Simulation summary

| compound | space group | case | theory | result |
|---|---|---|---|---|
| MgCaGeO4 olivine | - | - | HSE06 | electronic part of the relative permittivity (εel) 2.87; refractive index 1.69; birefringence Δn 0.044; sub-bandgap reflectance 0.066; optical polarizability 8.21 Å³ per formula unit |
| SrBa4S5 | Immm, orthorhombic | absolute temperature 600 K | r²SCAN+rVV10 | κ_lat (a axis) 2.6 W/(m K); b-axis lattice thermal conductivity 2.5 W/(m K); lattice thermal conductivity along the c axis 2.2 W/(m K) |
| Ba2HfSe2S2 | I4/mmm | electrons | HSE06 + spin-orbit coupling | Seebeck coefficient at 900 K and a carrier concentration of 1e+18 cm⁻³ -540 uV/K; Seebeck coefficient at 900 K and a carrier concentration of 1e+19 cm⁻³ -343 uV/K; Seebeck coefficient at 900 K and a carrier concentration of 1e+20 cm⁻³ -148 uV/K |
| BiLuO2 | R-3m, rhombohedral | - | r²SCAN | volume per atom 18 Å³ per atom |